We ran r2SCAN on a Mg–Si defect pair (Mg_Si–Si_C) in 4H-SiC (on the quasi-cubic site of C and the quasi-cubic site of Si, net spin 1 μB at charge -1 and 0 μB at charge -2) (remark: the pair isn't bound at some charges; such values missed their lab check) and found that its relaxation energy in charge state -1, from the equilibrium geometry of charge state -2 is 0.30 eV, its mean number of phonons emitted (Huang–Rhys factor) on relaxing in charge state -1 from the charge -2 geometry is 4.6, its effective phonon energy ħΩ in charge state -1, along the -1/-2 configuration coordinate is 55 meV, its relaxation energy in charge state -2, from the equilibrium geometry of charge state -1 is 0.30 eV, its mean number of phonons emitted (Huang–Rhys factor) on relaxing in charge state -2 from the charge -1 geometry is 4.5 and its effective phonon energy ħΩ in charge state -2, along the -1/-2 configuration coordinate is 57 meV.
We ran HISS on a C–Ge defect pair (C_Si–Ge_Si) in β-Si3N4 (P63/m) (total magnetization (μB): 1 for q = +1, 0 for q = 0, metastable minimum for q = 0) (remark: such values missed their lab check) and found that its relaxation energy in charge state 0, from the equilibrium geometry of charge state +1 is 1.61 eV.
We ran HISS on Si on Al's site in alpha-Al2O3 (R-3c) (net spin 0 μB at charge +1 and 1 μB at charge 0) (remark: one charge is never the lowest (negative U); such values missed their lab check) and found that its relaxation energy in charge state +1, from the equilibrium geometry of charge state 0 is 3.18 eV, its mean number of phonons emitted (Huang–Rhys factor) on relaxing in charge state +1 from the charge 0 geometry is 49, its effective phonon energy ħΩ in charge state +1, along the +1/0 configuration coordinate is 62 meV, its effective phonon energy ħΩ in charge state 0, along the +1/0 configuration coordinate is 46 meV and its PL FWHM (0 K, hole capture, initial charge 0) is 0.84 eV.
When a Sn–Te defect pair (Sn_Si–Te_Si) in diamond cubic Si (Fd-3m) (overall spin moment 1 μB when the defect charge is +1, 0 μB when it is 0) is calculated with r2SCAN (remark: depends on the cell's size; such values missed their lab check), the relaxation energy in charge state +1, from the equilibrium geometry of charge state 0 is 0.01 eV, the mean number of phonons emitted (Huang–Rhys factor) on relaxing in charge state +1 from the charge 0 geometry is 0.37, the effective phonon energy ħΩ in charge state +1, along the +1/0 configuration coordinate is 29 meV, the relaxation energy in charge state 0, from the equilibrium geometry of charge state +1 is 0.01 eV, the mean number of phonons emitted (Huang–Rhys factor) on relaxing in charge state 0 from the charge +1 geometry is 0.36 and the effective phonon energy ħΩ in charge state 0, along the +1/0 configuration coordinate is 28 meV.
We ran r2SCAN on a Cd dopant on a Zr site in monoclinic ZrO2 (overall spin moment 0 μB when the defect charge is 0, 1 μB when it is -1) (remark: one charge is never the lowest (negative U); from an extrapolated curve; such values missed their lab check) and found that its relaxation energy in charge state 0, from the equilibrium geometry of charge state -1 is 3.34 eV and its relaxation energy in charge state -1, from the equilibrium geometry of charge state 0 is 3.83 eV.
We ran HISS on Mg on Hf's site next to Ti on Hf's site in monoclinic HfO2 (P21/c) (net spin 0 μB at charge -2 and 1 μB at charge -3) (remark: the pair isn't bound at some charges; such values missed their lab check) and found that its relaxation energy in charge state -2, from the equilibrium geometry of charge state -3 is 1.16 eV, its mean number of phonons emitted (Huang–Rhys factor) on relaxing in charge state -2 from the charge -3 geometry is 20, its effective phonon energy ħΩ in charge state -2, along the -2/-3 configuration coordinate is 54 meV, its relaxation energy in charge state -3, from the equilibrium geometry of charge state -2 is 1.21 eV, its mean number of phonons emitted (Huang–Rhys factor) on relaxing in charge state -3 from the charge -2 geometry is 21 and its effective phonon energy ħΩ in charge state -3, along the -2/-3 configuration coordinate is 51 meV.
We ran HSE06 on a C–vacancy defect pair (C_O–V_O) in β-Ga2O3 (C2/m) (3-fold Ga-coordinated O site (mean distance 1.91 Å) and 4-fold Ga-coordinated O site (mean distance 2.01 Å), total magnetic moment 0 μB for q = 0 and 1 μB for q = -1) (remark: one charge is never the lowest (negative U); such values missed their lab check) and found that its relaxation energy in charge state 0, from the equilibrium geometry of charge state -1 is 1.72 eV.
When N on O's site in rhombohedral LaAlO3 (R-3c) (net spin 0 μB at charge +3 and 1 μB at charge +2, in a metastable form at charge +3) is calculated with DD-r2SCAN (remark: a lower electronic state was found; one charge is never the lowest (negative U); such values missed their lab check), the relaxation energy in charge state +3, from the equilibrium geometry of charge state +2 is 1.47 eV.